Computed values

Q: What does r²SCAN give for Na3Mg2NpS6 (C2/m)?
A: The enthalpy of formation is -1.58 eV per atom.

Q: What does r2SCAN+U give for CuCdPtO4 (No. 74)?
A: The enthalpy of formation is -0.96 eV per atom.

Q: What does r2SCAN+U give for Cs2UBr6 (No. 225)?
A: The enthalpy of formation is -1.91 eV per atom.

Q: What does r²SCAN give for Sc2Cr4Cu3C3 (No. 15)?
A: The enthalpy of formation is -0.19 eV per atom.

Task: estimate the r2SCAN+U result for Rb2AlPu3O12 (No. 12).
Answer: enthalpy of formation -2.53 eV per atom

Task: estimate the r²SCAN result for LaRhSi (P21/c).
Answer: enthalpy of formation -1.03 eV per atom

Task: estimate the r2SCAN+rVV10 result for Na3Ho2ScTe6 (No. 12).
Answer: enthalpy of formation -1.51 eV per atom

Q: What does r2SCAN+rVV10 give for KTl4I5 (No. 71)?
A: The enthalpy of formation is -0.90 eV per atom.

Task: estimate the r²SCAN result for Hf3Cu2Al4 (No. 12).
Answer: enthalpy of formation -0.42 eV per atom

Q: What does r²SCAN give for RaHg4 (No. 139)?
A: The enthalpy of formation is -0.40 eV per atom.

Task: estimate the r2SCAN+rVV10 result for CaGa2Te4 (No. 97).
Answer: enthalpy of formation -0.79 eV per atom

Task: estimate the r2SCAN+rVV10 result for Na2HgTe2 (Ibam).
Answer: enthalpy of formation -0.71 eV per atom

Task: estimate the r²SCAN result for CaYCo4 (No. 216).
Answer: enthalpy of formation 0.05 eV per atom

Task: estimate the r²SCAN result for Sm2Si2O7 (No. 14).
Answer: enthalpy of formation -3.47 eV per atom

Task: estimate the r2SCAN+U result for Ba2CrF6 (Cmce).
Answer: enthalpy of formation -3.71 eV per atom

Q: What does r²SCAN give for Sn4OF6 (No. 19)?
A: The enthalpy of formation is -2.23 eV per atom.